Simulation summary

MoO2Cl2 adsorbed on a full inhibitor layer of (dimethylamino)dimethyl(octyl)silane (bound by SiMe2(nOct)(NMe2) + H* → SiC10H23* + C2H7N; 2.7 per nm²) on amorphous Al2O3 with 7.2 OH per nm² (1.11 nm² cell, gas at 10 Pa) was studied in transition-state theory on r2SCAN+rVV10 (remark: not checked against measurements; one patch of a glass that a learned potential made; the slab has a lower form; with estimated vibrations), where its log10 of the equilibrium fractional coverage by the intact molecule, ignoring reactions (400 °C) equals -8.7.

Within transition-state theory on r2SCAN+rVV10, the reaction O-H* + Ir(acac)3 → O-Ir(acac)2* + Hacac (Ir(acac)3 = tris(acetylacetonato)iridium) at a full inhibitor layer of (dimethylamino)trimethylsilane (bound by SiMe3(NMe2) + H* → SiC3H9* + C2H7N; 0.7 per nm²) on methylated amorphous SiO2 (a model of SiOCH), with 2.8 Si-CH3 and 1.4 OH per nm² (1.45 nm² cell, gas at 10 Pa) (remark: not checked against measurements; one patch of a glass that a learned potential made; the slab may have a lower form; with estimated vibrations) is found to have a log10 of the prefactor of desorption of the gaseous product in s⁻¹ (250 °C) of 19.3, a log10 of the rate constant of desorption of the gaseous product in s⁻¹ (250 °C) of 3.8 and a log10 of the reaction probability per collision (250 °C) of -24.9.

Within transition-state theory on r2SCAN+rVV10, the reaction [C6H5N]H* + ZnEt2 → [C6H5N]ZnEt* + C2H6 (ZnEt2 = diethylzinc) at a full inhibitor layer of aniline (bound by aniline → C6H6N* + ½ H2; 4.5 per nm²), less one molecule per cell, on clean TiN(100) surface (1.78 nm² cell, gas at 10 Pa) (remark: not checked against measurements; with estimated vibrations) is found to have a log10 of the reaction probability per collision (250 °C) of -10.4.

Within transition-state theory on HSE06-D3(BJ)//r2SCAN+rVV10, the reaction O-H* + HfCl4 → O-HfCl3* + HCl on OH/H2O-terminated GaN(0001), with OH on 3/4 and H2O on 1/4 of the topmost Ga atoms (1.05 nm² cell, gas at 10 Pa) (remark: r2SCAN+rVV10 missed its lab check on sticking probabilities; a lower path may exist; other bonds change too; the polar slab has an unscreened field; the slab has a lower form) is found to have a log10 of the reverse rate constant in s⁻¹ (250 °C) of 7.8 and a log10 of the reaction probability per collision (250 °C) of 0.0.

The reaction [O]* + Mo(cht)(CO)3 → [O]Mo(cht)(CO)2* + CO (Mo(cht)(CO)3 = tricarbonyl(cycloheptatriene)molybdenum) at a full inhibitor layer of acetic acid (bound by AcOH → C2H3O* + O* + ½ H2; 3.9 per nm²) on bare Mo(110) (1.54 nm² cell) was studied in r2SCAN+rVV10 (remark: not checked against measurements), where its reaction energy (from the separated reactants to the separated products) equals 0.95 eV.

The reaction O-[C3H9Si]* + HfCl4 → O-HfCl3* + [C3H9Si]Cl at a full inhibitor layer of (dimethylamino)trimethylsilane (bound by SiMe3(NMe2) + H* → SiC3H9* + C2H7N; 3.3 per nm²) on Si0.5Ge0.5(100) with OH on each dimer's Si and H on its Ge, on alternate sides of the row (1.22 nm² cell) was studied in optB88-vdW//r2SCAN+rVV10 (remark: not checked against measurements; one random arrangement of the alloy), where its reaction energy (from the separated reactants to the adsorbed products) equals 1.77 eV and its reaction energy (from the separated reactants to the separated products) equals 0.10 eV.

Within transition-state theory on optB88-vdW//r2SCAN+rVV10, the reaction O-[C6H11]* + Hf(NMe2)4 → O-Hf(NMe2)3* + [C6H11]NMe2* (Hf(NMe2)4 = tetrakis(dimethylamido)hafnium) at a full inhibitor layer of 3-hexyne (bound by hexyne + H* → C6H11*; 2.8 per nm²), less one molecule per cell, on wurtzite CoO(0001) with 5.7 bridging OH per nm² (a model of cobalt's native oxide) (1.40 nm² cell, gas at 10 Pa) (remark: not checked against measurements; an unconfirmed saddle; the product can fall back, so it assumes a further step that takes 1 s; this method nearly closes the oxide's gap; with estimated vibrations) is found to have a log10 of the net rate per site in s⁻¹, ignoring competing reactions (150 °C) of -12.6, a log10 of the net rate per site in s⁻¹, ignoring competing reactions (250 °C) of -13.2 and a log10 of the net rate per site in s⁻¹, ignoring competing reactions (350 °C) of -14.4.

The reaction C5H7N2* + H2 → IMe + H* at a full inhibitor layer of 1,3-dimethylimidazol-2-ylidene (bound by IMe → C5H7N2* + ½ H2; 3.8 per nm²) on bare Ru(0001) (1.57 nm² cell, gas at 10 Pa) was studied in transition-state theory on optB88-vdW//r2SCAN+rVV10 (remark: r2SCAN+rVV10 missed its lab check on layers' densities and losses; a barrierless path may exist; the saddle may be that of another motion), where its Arrhenius activation energy of the reaction from the adsorbed state (250 °C) equals 0.55 eV, its log10 of the rate constant of the reaction from the adsorbed state in s⁻¹ (250 °C) equals 4.7, its log10 of the reverse rate constant in s⁻¹ (250 °C) equals 7.8 and its log10 of the reaction probability per collision (250 °C) equals -10.6.

Within rev-vdW-DF2//r2SCAN+rVV10, HfCl4 adsorbed on a full inhibitor layer of butylsilane (bound by SiH3(nBu) → SiC4H11* + ½ H2; 4.7 per nm²), less one molecule per cell, on bare W(110) (1.48 nm² cell) (remark: not checked against measurements; the reference layer relaxed to a lower form) is found to have a molecular adsorption energy (negative if bound) of -0.57 eV.

Within transition-state theory on optB88-vdW//r2SCAN+rVV10 (no better than guessing on published processes), the initial uptake of MoF6 with no inhibitor on TiN(111), with a full layer of NH in the places of the next N versus amorphous Si3N4 with 4.3 NH2 and 4.3 NH per nm² (precursor at 10 Pa) (remark: r2SCAN+rVV10 missed its lab check on sticking probabilities; first steps on ideal surfaces, not a film's selectivity; one patch of a glass that a learned potential made; the limits are for a further step that takes 1 s or no time; the slab has a lower form; this approach missed its lab check on selectivity; uptake on NH-covered TiN may be too high) is found to have a lower limit of log10 of the uptake rate on NH-covered TiN over that on Si3N4 (400 °C) of -2.1, a lower limit of log10 of the uptake rate on NH-covered TiN over that on Si3N4 (550 °C) of -2.5, a upper limit of log10 of the uptake rate on NH-covered TiN over that on Si3N4 (400 °C) of 1.8 and a upper limit of log10 of the uptake rate on NH-covered TiN over that on Si3N4 (550 °C) of 0.5.

The reaction O-H* + GaMe3 → O-GaMe2* + CH4 (GaMe3 = trimethylgallium) at a full inhibitor layer of butanethiol (bound by BuSH + OH* → C4H9S* + H2O; 3.3 per nm²), less one molecule per cell, on amorphous HfO2 with 6.7 OH/nm² (1.19 nm² cell, gas at 10 Pa) was studied in transition-state theory on r2SCAN+rVV10 (remark: not checked against measurements; one patch of a glass that a learned potential made; with estimated vibrations), where its log10 of the net rate per site in s⁻¹, ignoring competing reactions (150 °C) equals -0.4, its log10 of the net rate per site in s⁻¹, ignoring competing reactions (250 °C) equals -0.7 and its log10 of the net rate per site in s⁻¹, ignoring competing reactions (350 °C) equals -0.9.

Within transition-state theory on r2SCAN+rVV10, (benzene)(1,3-cyclohexadiene)ruthenium adsorbed on a full inhibitor layer of butanethiol (bound by BuSH → C4H9S* + ½ H2; 6.1 per nm²) on Cu (111), bare (1.48 nm² cell, gas at 10 Pa) (remark: not checked against measurements; with estimated vibrations) is found to have a log10 of the equilibrium fractional coverage by the intact molecule, ignoring reactions (250 °C) of -11.2.

H2 adsorbed on a full inhibitor layer of ethanol (bound by EtOH + OH* → C2H5O* + H2O; 4.5 per nm²) on hydroxylated monoclinic ZrO2(-111) with 4.5 bridging OH nm⁻² (1.33 nm² cell, gas at 10 Pa) was studied in transition-state theory on ωB97M-V//r2SCAN+rVV10 (remark: r2SCAN+rVV10 missed its lab check on layers' densities and losses), where its log10 of the equilibrium fractional coverage by the intact molecule, ignoring reactions (250 °C) equals -7.7.

Within transition-state theory on HSE06-D3(BJ)//r2SCAN+rVV10, the reaction N-H* + HfCp(NMe2)3 → N-Hf(NMe2)3* + CpH (HfCp(NMe2)3 = (cyclopentadienyl)tris(dimethylamido)hafnium) on 2×1 reconstruction of Si(100) with one NH2 and one H coadsorbed on each dimer and NH2 at the same end of every dimer in a row (1.18 nm² cell, gas at 10 Pa) (remark: r2SCAN+rVV10 missed its lab check on sticking probabilities; a higher saddle may lie on the way; crowded by its periodic images; with estimated vibrations) is found to have a log10 of the net rate per site in s⁻¹, ignoring competing reactions (150 °C) of -14.3, a log10 of the net rate per site in s⁻¹, ignoring competing reactions (250 °C) of -12.5, a log10 of the net rate per site in s⁻¹, ignoring competing reactions (350 °C) of -11.3 and a log10 of the net rate per site in s⁻¹, ignoring competing reactions (450 °C) of -10.4.

Within transition-state theory on r2SCAN+rVV10, the reaction [C4H9S]* + MoCl5 → Cl* + [C4H9S]MoCl4 at a full inhibitor layer of butanethiol (bound by BuSH → C4H9S* + ½ H2; 5.4 per nm²) on Pt (111), bare (1.67 nm² cell, gas at 10 Pa) (remark: not checked against measurements; a lower path may exist; each molecule is taken to wait as the bound ion; from a constrained structure, not a true saddle; the top may be a constrained point on the way into the layer; with estimated vibrations) is found to have a log10 of the reverse rate constant in s⁻¹ (400 °C) of 0.6 and a log10 of the reaction probability per collision (400 °C) of -9.9.

The reaction O-H* + RuCp2 → O-Ru(C5H5)* + CpH (RuCp2 = bis(cyclopentadienyl)ruthenium) on hydroxylated wurtzite ZnO(0001), with 5.6 bridging OH per nm² (1.08 nm² cell, gas at 10 Pa) was studied in transition-state theory on optB88-vdW//r2SCAN+rVV10 (remark: r2SCAN+rVV10 missed its lab check on sticking probabilities; the polar slab has an unscreened field), where its Arrhenius activation energy of the reaction from the adsorbed state (250 °C) equals 1.56 eV, its log10 of the rate constant of the reaction from the adsorbed state in s⁻¹ (250 °C) equals -3.5, its log10 of the reverse rate constant in s⁻¹ (250 °C) equals 8.6 and its log10 of the reaction probability per collision (250 °C) equals -13.0.

The reaction O-H* + Ru(C6H6)(chd) → O-Ru(C6H6)(chd·H)* (Ru(C6H6)(chd) = (benzene)(1,3-cyclohexadiene)ruthenium) on β-Si3N4(0001) with 6.0 OH and 6.0 NH per nm² (1.50 nm² cell, gas at 10 Pa) was studied in transition-state theory on rev-vdW-DF2//r2SCAN+rVV10 (remark: this method missed its lab check on sticking probabilities; a lower path may exist; the saddle may be that of another motion; the slab has a lower form), where its Arrhenius activation energy of the reaction from the adsorbed state (250 °C) equals 0.78 eV, its log10 of the rate constant of the reaction from the adsorbed state in s⁻¹ (250 °C) equals 5.0, its log10 of the reverse rate constant in s⁻¹ (250 °C) equals 12.1 and its log10 of the forward rate per site in s⁻¹, ignoring the reverse reaction (250 °C) equals -4.1.

Tricarbonyl(trimethylenemethane)ruthenium adsorbed on bare CoSi2(111), ending in a Si-Co-Si trilayer (1.10 nm² cell) was studied in transition-state theory on rev-vdW-DF2//r2SCAN+rVV10 (remark: not checked against measurements; a lower, reacted state exists; includes a rearrangement of the surface; the adsorbed molecule has a nearly broken bond), where its Arrhenius activation energy of molecular desorption (250 °C) equals 2.44 eV, its log10 of the rate constant of molecular desorption in s⁻¹ (150 °C) equals -8.8, its log10 of the rate constant of molecular desorption in s⁻¹ (250 °C) equals -3.2, its log10 of the rate constant of molecular desorption in s⁻¹ (350 °C) equals 0.6 and its log10 of the rate constant of molecular desorption in s⁻¹ (450 °C) equals 3.3.

The reaction MoO2Cl2 → MoO2Cl* + Cl* on germanium (100) surface, 2×1 dimer reconstruction, with one hydrogen atom on each dimer atom (1.28 nm² cell, gas at 10 Pa) was studied in transition-state theory on HSE06-D3(BJ)//r2SCAN+rVV10 (remark: r2SCAN+rVV10 missed its lab check on sticking probabilities; a lower path may exist; the product can fall back, so it assumes a further step that takes 1 s; with estimated vibrations), where its log10 of the net rate per site in s⁻¹, ignoring competing reactions (150 °C) equals -14.5, its log10 of the net rate per site in s⁻¹, ignoring competing reactions (250 °C) equals -12.2, its log10 of the net rate per site in s⁻¹, ignoring competing reactions (350 °C) equals -12.3 and its log10 of the net rate per site in s⁻¹, ignoring competing reactions (450 °C) equals -12.4.

Within optB88-vdW//r2SCAN+rVV10, the reaction [C4H9S]* + Ru(EtCp)2 → EtCp* + [C4H9S]Ru(EtCp) (Ru(EtCp)2 = bis(ethylcyclopentadienyl)ruthenium) at a full inhibitor layer of butanethiol (bound by BuSH + OH* → C4H9S* + H2O; 5.8 per nm²), less one molecule per cell, on (0001) facet of hexagonal La2O3 bearing 10.0 hydroxyl (OH) groups per square nanometer (1.20 nm² cell) (remark: not checked against measurements; from a constrained structure, not a true saddle; other bonds change too; the slab has a lower form; the surface has many forms, and lower ones may exist) is found to have a transition-state energy (relative to the separated reactants) of 5.38 eV and an activation barrier (from the adsorbed state) of 6.46 eV.

H2 adsorbed on amorphous Ta2O5 (4.7 OH per nm²) after chemisorption of Mo(PhEt)2 as O-Mo(PhEt)(PhEt·H)* at O-H* sites, with no ligand released (1.27 nm² cell) was studied in transition-state theory on rev-vdW-DF2//r2SCAN+rVV10 (remark: not checked against measurements; includes a rearrangement of the surface; one patch of a glass that a learned potential made; the precursor's own reaction is doubtful; the slab has a lower form), where its Arrhenius activation energy of molecular desorption (250 °C) equals 0.22 eV, its log10 of the rate constant of molecular desorption in s⁻¹ (150 °C) equals 10.4, its log10 of the rate constant of molecular desorption in s⁻¹ (250 °C) equals 10.9, its log10 of the rate constant of molecular desorption in s⁻¹ (350 °C) equals 11.2 and its log10 of the rate constant of molecular desorption in s⁻¹ (450 °C) equals 11.5.

Within transition-state theory on HSE06-D3(BJ)//r2SCAN+rVV10, the reaction Ru(tmm)(CO)3 → Ru(tmm)(CO)2* + CO (Ru(tmm)(CO)3 = tricarbonyl(trimethylenemethane)ruthenium) at a full inhibitor layer of 3-hexyne (bound by hexyne + H* → C6H11*; 2.7 per nm²), less one molecule per cell, on model native oxide of W: a-WO3, 4.1 OH nm⁻² (1.46 nm² cell, gas at 10 Pa) (remark: not checked against measurements; from a constrained structure, not a true saddle; one patch of a glass that a learned potential made; with estimated vibrations) is found to have a Arrhenius activation energy of the reaction from the adsorbed state (250 °C) of 2.13 eV, a log10 of the rate constant of the reaction from the adsorbed state in s⁻¹ (250 °C) of -7.5, a log10 of the reverse rate constant in s⁻¹ (250 °C) of 7.0 and a log10 of the reaction probability per collision (250 °C) of -19.0.

Within rev-vdW-DF2//r2SCAN+rVV10, the reaction O-H* + TiCl4 → O-TiCl3* + HCl at a full inhibitor layer of acetylacetone (enol) (bound by Hacac + OH* → C5H7O2* + H2O; 2.0 per nm²) on amorphous TiO2 with 4.1 OH/nm² (1.46 nm² cell) (remark: not checked against measurements; one patch of a glass that a learned potential made) is found to have a reaction energy (from the separated reactants to the separated products) of -0.15 eV.

Within rev-vdW-DF2//r2SCAN+rVV10, the reaction Hf(NMe2)4 → Hf(NMe2)3* + NMe2* (Hf(NMe2)4 = tetrakis(dimethylamido)hafnium) at a full inhibitor layer of butanethiol (bound by BuSH → C4H9S* + ½ H2; 6.5 per nm²) on clean NiAl(110) surface (0.92 nm² cell) (remark: not checked against measurements; a surface atom is drawn up, over an unknown barrier; an inhibitor lifts off the surface, over an unknown barrier; an unconfirmed saddle; crowded by its periodic images; includes a rearrangement of the surface) is found to have an activation barrier (from the adsorbed state) of 1.99 eV.